We ran r2SCAN on the (110) facet of BSi2As (I-42d) (film thickness 9.0 Å) and found that its electron work function is 4.6 eV.
We ran PET-OMAD-S (machine-learned potential) on AlRuTi4N2 (P-6m2) and found that its bulk modulus is 182 GPa.
When the (010) facet of Ag4Au3 (Immm) (film thickness 10.2 Å) is calculated with HSE12s, the computed electronic band gap is 0.0 eV.
We ran OFR2 on a phosphorus-for-tin substitution (site 1 of 2) in SnGe3Si (R3m) (sublattice concentration 1/6) and found that its density of states within about 0.4 eV of the Fermi energy is 0.164 states/eV per atom.
When neutral hydrogen at an interstitial site in PdPt2RuLa6 (R3) (calculated in a cell of 30 atoms) is calculated with HSE06, the density of states within about 0.4 eV of the Fermi energy is 0.637 states/eV per atom.
We ran HISS on the (010) facet of SnRbCl3 (Amm2) (film thickness 15.2 Å) (remark: doubtful: it includes the strain energy of another functional's geometry) and found that its surface energy γ is -0.1 J m-2.
We ran r²SCAN+SOC on a neutral Zn vacancy in Sr2ZnIn2 (C2/m) (30-atom cell, from the pure elements) (remark: doubtful: it includes the strain energy of another functional's geometry) and found that its ΔEf is 1.1 eV.
We ran r2SCAN on Ti5VGa6 (Immm) and found that its lattice parameter along the a axis is 3.914 Å, its unit-cell edge length b is 7.906 Å and its c is 11.73 Å.
We ran r2SCAN on AgMo6 (Fmmm) and found that its formation energy per atom is 0.1 eV per atom.
We ran HSE06 on Rh substituting for Si in Co2FeSi (Fm-3m) (1 in 8) (remark: doubtful: it includes the strain energy of another functional's geometry) and found that its substitutional energy is 2.4 eV.
We ran DD-r²SCANH on spinel ZnGa2O4 (Fd-3m) and found that its computed maximum gap around the Fermi energy is 5.633 eV and its computed E_gap (HOMO-LUMO) is 5.633 eV.
We ran PBEsol on the (110) facet of InAuLa (Pnma) (film thickness 8.1 Å) and found that its electron work function is 3.3 eV.
When the (001) surface of GeTe2 (C2/c) (17.2 Å film) is calculated with HSE12s (remark: doubtful: this k-mesh is coarse for a metal), the ionization energy is 5.7 eV.
When Bi2Zn2Ba (I4/mmm) is calculated with SOGGA, the computed electronic band gap is 0.0 eV.
We ran TASK on InAl5As6 (P31m) and found that its electron effective mass is 0.38 m₀.
When Ga3PtMg3Ge2 (P-62m) is calculated with BEEF-vdW, the density of states within about 0.2 eV of the Fermi energy is 0.179 states/eV per atom.
We ran MS-PBEl on PdPt2Ge4 (R-3m) (remark: doubtful: it includes the strain energy of another functional's geometry) and found that its formation energy per atom is -0.4 eV per atom.
When the (110) facet of SrBa2SeO6 (Fm-3m) (film thickness 5.9 Å) is calculated with PET-OMat-S+D3(BJ) (machine-learned potential), the surface energy γ is 1.2 J m-2.
We ran MACE-MPA-0 (machine-learned potential) on NbScO4 (Cmcm) and found that its V/N is 15 A^3/atom.
We ran BEEF-vdW on an indium-for-silicon substitution (site 3 of 5) in Ta3Si5C8 (Pm) (sublattice concentration 1/10) and found that its density of states within about 0.4 eV of the Fermi energy is 0.342 states/eV per atom.
When an iodine-for-sulfur substitution in Tl4HgS2 (P-1) (sublattice concentration 1/10) is calculated with HSE06, the computed maximum gap around the Fermi energy is 0.989 eV and the computed E_gap (HOMO-LUMO) is 0.000 eV.
When thortveitite-type In2Ge2O7 is calculated with HSE06, the formation energy per atom is -1.7 eV per atom.
When a phosphorus-for-tellurium substitution in Hf5Te4 (I4/m) (sublattice concentration 1/12) is calculated with HSE06, the substitutional energy is -0.4 eV.
We ran PBEsol+D3(BJ) on the (110) facet of CuKH2 (C2/m) (film thickness 8.3 Å) (remark: doubtful: it includes the strain energy of another functional's geometry) and found that its surface energy γ is 0.7 J m-2.